Computed values

| formula | symmetry | case | functional | remark | result |
|---|---|---|---|---|---|
| Mo | Im-3m | free-standing 0.73 nm thick (111) film, 8 atomic layers, with 5.8 F atoms/nm² adsorbed in an ordered layer on the top face | RPBE on rescaled r²SCAN geometries | - | density of states at the Fermi energy per conductor atom 0.950 states/(eV atom) |
| RuAl | Pm-3m, #221 | tungsten atoms randomly occupying aluminum lattice sites, 2.8 per 100 lattice sites, or 6% of the Al sites | r²SCAN on PBEsol geometries | - | electronic density of states at the Fermi energy, N(EF) 0.71 states/(eV atom) |
| Os | P63/mmc | free-standing 0.96 nm diameter [2-1-10] nanowire, 14 atoms per repeat | PBEsol + non-self-consistent spin-orbit coupling on rescaled r²SCAN geometries | functionals differ widely on its moments | electronic density of states at the Fermi energy, N(EF) 1.01 states/(eV atom) |
| RuSi | Pm-3m, #221 | unsupported (110) film with a thickness of 1.24 nm, made, 6 atomic layers | PBEsol on rescaled r²SCAN geometries | - | electronic density of states at the Fermi energy, N(EF) 0.266 states/(eV atom) |